Simulation summary

With DFT (PBEsol), we obtain for SiC (I-4) an elastic constant C33 of 380.2 GPa, an elastic constant C44 of 182.5 GPa, a Poisson's ratio (Hill average) of 0.198, a Vickers hardness (empirical estimate) of 22.63 GPa, a longitudinal speed of sound in a polycrystal of 11.32 km/s and a transverse speed of sound in a polycrystal of 6.946 km/s. Experimentally, SiC (6H, P63mc) has a Poisson's ratio of 0.17. Experimentally, SiC (P63mc) has a transverse speed of sound of 7.62 km/s (ceramic, pressureless sintered Regular Hexoloy, residual porosity, density 3.152 g/cm3, ultrasonic). Experimentally, SiC (phase not stated) has a Vickers hardness of 2600 kgf/mm². Experimentally, SiC (α, P63mc) has a longitudinal speed of sound of 12200 m/s (ceramic).
With EV93, we obtain for C18H8B2N4O4 (P-1) a calculated band gap of 0.5 eV.
With PET-MAD-S 1.6 (machine-learned potential), we obtain for Hg2SSe (P3m1) an elastic constant C44 of 12.23 GPa, a Poisson's ratio (Hill average) of 0.370, a longitudinal speed of sound in a polycrystal of 3.007 km/s, a transverse speed of sound in a polycrystal of 1.366 km/s and an elastic Debye temperature of 151.1 K.
Calculations on Ga4P2AsSb (P3m1) (under biaxial strain of -1.5% in the (0001) plane) with DFT (PBEsol) yield a calculated band gap of 0.0 eV.
Calculations on the Ni-Ag-Cu compound NiAgCu6 (P2/m) (under 2.5 GPa pressure) with DFT (PBEsol) yield a volume of 12 Å³/atom.
Calculations on the Mn-Pd compound Mn3Pd4 (C2/m) with DFT (r2SCAN) (remark: not the ground state) yield a volume of 15 Å³/atom.
With DFT (LDA), we obtain for ZnTe (zinc telluride) (R3m) a hole mass (harmonic mean over directions) of 0.218 m_e. Experiment gives ZnTe (phase not stated) a hole mass of 0.6 m_e (300 K, zincblende and wurtzite not distinguished).
Calculations on C10H10F6IN2P (C2/m) with DFT (LDA) yield a calculated smallest direct gap of 3.463 eV.
With EAM (force field), we obtain for the W-Pd compound W3Pd2 (I4/mmm) (+3% (110) biaxial strain, out-of-plane dimension fixed) an energy relative to the unstrained cell of 36.24 meV/atom and a mean in-plane stress, positive in tension of 10.74 GPa.
With DFT (PBEsol), we obtain for Co3Ni (P-6m2) a volume of 10 Å³/atom.
Calculations on C24H18N6 (P-1) (+2.4% (010) biaxial strain, out-of-plane dimension fixed) with HSE06+D3 yield a calculated band gap of 0.6 eV.
Calculations on C6H16Al2Cl4N2 (P-1) (under 1.5 GPa pressure) with DFT (LDA) yield a hole mass (harmonic mean over directions) of 2.417 m_e.
With hybrid DFT (HSE06), we obtain for LiBSe2 (I-42d) an onset of strong absorption (10 per μm) of 4.746 eV, a reflectance at 589 nm of 17.72 %, a refractive index at 589 nm of 2.454, an extinction coefficient at 589 nm of 0.000, a refractive index at 193 nm of 3.150 and an extinction coefficient at 193 nm of 1.747.
With N12, we obtain for PdTeO3 (P21/m) (+2% (001) biaxial strain, out-of-plane dimension fixed) an onset of strong absorption (10 per μm) of 1.820 eV, a reflectance at 589 nm of 25.37 %, a refractive index at 589 nm of 2.780, an extinction coefficient at 589 nm of 0.782, a refractive index at 193 nm of 1.757 and an extinction coefficient at 193 nm of 1.442.
Calculations on SnZnSSe (P63mc) (in the unit cell of HgZnSSe) with hybrid DFT (HSE06) yield a mean distance to the nearest neighbour of 2.395 Å and a mean distance from the Sn site to its 4 nearest neighbours of 2.683 Å.
Calculations on BaAgBr6 (C2/m) with DFT (PBEsol) yield a mean distance from the Br site to its first shell of neighbours of 2.611 Å.
Calculations on Sr2NiO2ClI (I4mm) with DFT (LDA) yield a net magnetic moment of 0.1 μB/atom.
With DFT (r2SCAN), we obtain for FePd8 (I4/mmm) a volume of 15 Å³/atom.
With DFT (r2SCAN), we obtain for the Pd-Cu compound Pd5Cu (P4/mmm) a volume of 14 Å³/atom.
With hybrid DFT (HSE06), we obtain for the Ti-Fe-In compound TiFe2In (P4/mmm) (up-down-up-down spin configuration) a net magnetic moment of 0.0 μB/atom.
Calculations on GaAlN2 (C2/m) with DFT (r2SCAN) yield a density of 4.409 g/cm³, a mean distance to the nearest neighbour of 1.747 Å, a lattice constant a of 11.31 Å, a lattice constant b of 3.117 Å, a lattice constant c of 5.397 Å and a β of the conventional cell of 99.14 °.
Calculations on Pb2GeO4 (I4/mmm) with RPA@r2SCAN yield a formation energy of -1.4 eV/atom.
With DFT (PBEsol), we obtain for Sr9Te2SeC9 (P-62m) a volume of 23 Å³/atom.
Calculations on the Ba-Ga-Al compound Ba5Ga5Al (P-6m2) with PET-OMAD-S (machine-learned potential) yield a formation energy of -0.4 eV/atom.
Calculations on SrHg4Ge3 (P4/mmm) with WC yield a density of states within about 0.2 eV of the Fermi level of 0.285 states/eV per atom.
With PET-OMAD-S (machine-learned potential), we obtain for the Rh-Pd compound RhPd8 (I4/mmm) a volume of 14 Å³/atom.
Calculations on SrCd2N2 (strontium cadmium nitride) (P-3m1) with DFT (r2SCAN) yield an elastic constant C44 of 61.07 GPa, a Poisson's ratio (Hill average) of 0.268, a longitudinal speed of sound in a polycrystal of 5.009 km/s, a transverse speed of sound in a polycrystal of 2.821 km/s and an elastic Debye temperature of 365.8 K.
With hybrid DFT (HSE06), we obtain for Mg2PbZnS4 (magnesium lead zinc sulfide) (P3m1) a calculated band gap of 2.0 eV.
Calculations on the Ru-Ir compound Ru5Ir (P4/mmm) with HLE17 yield a density of states within about 0.2 eV of the Fermi level of 1.125 states/eV per atom.
With HISS, we obtain for the Cu-Sn-Bi compound CuSnBi (P-43m) a calculated band gap of 0.0 eV.
With r2SCAN+rVV10, we obtain for Ni5BiIn9 (P31m) a density of states within about 0.4 eV of the Fermi level of 0.411 states/eV per atom.
Calculations on Cs2HgSnS4 (C2) with MACE-MPA-0 (machine-learned potential) yield a lowest optical phonon at the zone centre (negative if imaginary) of 34.33 cm⁻¹.